Calculated properties

RuO₃ (P2₁/c) was studied in r²SCAN+rVV10, where its formation energy per atom equals -0.92 eV per atom.
ScAsO₄ (I4₁md) was studied in r2SCAN meta-GGA, where its formation energy per atom equals -2.29 eV per atom.
Within r²SCAN+rVV10, WNiCu₂S₆ (P2₁) is found to have a formation energy per atom of -0.45 eV per atom.
Bi₃Pd₂YSr (Pmm2) was studied in r2SCAN meta-GGA, where its formation energy per atom equals -0.74 eV per atom.
Within r2SCAN meta-GGA, PdCuC (Cmcm) is found to have a formation energy per atom of 0.01 eV per atom.
MoTaC (P4/nmm) was studied in r2SCAN meta-GGA, where its formation energy per atom equals -0.48 eV per atom.
Within HSE06 hybrid DFT, Ra2ThO4 (Pbca) is found to have a formation energy per atom of -3.07 eV per atom.
Within r2SCAN meta-GGA, Ni₃Co₃Mo (P4mm) is found to have a formation energy per atom of 0.00 eV per atom.
Within r²SCAN+U, NbNi₃O₆ (R3) is found to have a formation energy per atom of -1.75 eV per atom.
Within r2SCAN meta-GGA, NiCo₃Mn₃Hf (R3̄m) is found to have a formation energy per atom of -0.28 eV per atom.
Cu3SF (Pnma) was studied in r²SCAN+rVV10, where its formation energy per atom equals -0.59 eV per atom.
Cu3GaO3 (P1) was studied in r2SCAN meta-GGA, where its formation energy per atom equals -1.03 eV per atom.
Within r²SCAN+rVV10, BiNbSe4 (P2/c) is found to have a formation energy per atom of -0.58 eV per atom.
Cu₂SiO₃ (P2₁) was studied in r2SCAN meta-GGA, where its formation energy per atom equals -1.72 eV per atom.
beta-BeO was studied in r2SCAN meta-GGA, where its formation energy per atom equals -2.96 eV per atom. In the lab, BeO (P63mc) shows a formation enthalpy of -611 kJ/mol (298 K).
RuAu₂O₆ (P1̄) was studied in r2SCAN meta-GGA, where its formation energy per atom equals -0.40 eV per atom.
Within r²SCAN+U, IrTiF₅ (C2/m) is found to have a formation energy per atom of -2.78 eV per atom.
Within r²SCAN+rVV10, RhP (Pbca) is found to have a formation energy per atom of -0.61 eV per atom.
ordered In₀.₅Ga₁.₅Se₃ (Pc) was studied in r²SCAN+rVV10, where its formation energy per atom equals -0.69 eV per atom.
Within r2SCAN meta-GGA, HfAl₂N₃ (P3m1) is found to have a formation energy per atom of -1.70 eV per atom.
AgCu₅Co₄La₂ (Pmmm) was studied in r2SCAN meta-GGA, where its formation energy per atom equals -0.02 eV per atom.
ZnY₂GeO₆ (C2) was studied in r2SCAN meta-GGA, where its formation energy per atom equals -2.84 eV per atom.
InLiSe₂ (Pmc2₁) was studied in r²SCAN+rVV10, where its formation energy per atom equals -1.02 eV per atom.
In₂CdGeAs₄ (I4̄2m) was studied in r²SCAN+rVV10, where its formation energy per atom equals -0.24 eV per atom.
Y3ZrP4 (R-3m) was studied in r2SCAN meta-GGA, where its formation energy per atom equals -1.78 eV per atom.
Within r2SCAN meta-GGA, Cs2Ag3HfF12 (C2) is found to have a formation energy per atom of -2.49 eV per atom.
Sr₅O₄ (Cmcm) was studied in r2SCAN meta-GGA, where its formation energy per atom equals -2.62 eV per atom.
TeS (P3₁21) was studied in r²SCAN+D4, where its formation energy per atom equals 0.05 eV per atom.
CoMn₉Ge₄ (I222) was studied in r2SCAN meta-GGA, where its formation energy per atom equals -0.16 eV per atom.
LiMnOs3 (P2/c) was studied in r2SCAN meta-GGA, where its formation energy per atom equals 0.02 eV per atom.
Within r2SCAN meta-GGA, InZr2TiN5 (Pmn21) is found to have a formation energy per atom of -1.29 eV per atom.
TaCa₂Te₄ (P2/m) was studied in r2SCAN meta-GGA, where its formation energy per atom equals -1.21 eV per atom.